| crystal | symmetry | system | functional | calculated band gap [eV] |
|---|---|---|---|---|
| In2ZnGeO6 | R3, rhombohedral | - | PBEsol | 1.46 |
| Al3Cu4Ta | P4/mmm, tetragonal | - | PBEsol | 0.00 |
| AlGa4P5 | I-4m2, tetragonal | under an applied pressure of 6 GPa | WC | 1.37 |
| CO2 | Pbcn, orthorhombic | under an applied pressure of 0.5 GPa | rev-vdW-DF2 | 6.42 |